compound & system & method & remark & RPBE energy barrier for H$_{2}$ dissociation from the molecularly adsorbed state [eV] & DFT-RPBE transition state energy for dissociative chemisorption of H$_{2}$ [eV] & dissociative chemisorption energy of H$_{2}$ with fragments on neighbouring sites at the RPBE level [eV] \\
\hline
hexagonal zirconium monoxide & (10$\bar{1}$1) surface & RPBE & on (10−11), next to Zr & 0.05 & -0.24 & -1.47 \\